Computed values

When the band of the torsion of OH bonded to Si (one mode per cell) at the reacting site after the step O-H* + Mo(NtBu)2(NMe2)2 → O-Mo(NtBu)2(NMe2)* + HNMe2 on OH-terminated α-cristobalite SiO2(101) with 4.9 single Si-OH groups per nm² (A_cell = 1.6 nm²) is calculated with r2SCAN+rVV10 (remark: not checked against measurements; the product may have lower forms), the out-of-plane IR intensity per cell is 1.0 km/mol.